We ran DFT-LDA on a sheet of ZrPI and found that its theoretical direct band gap is 1.779 eV.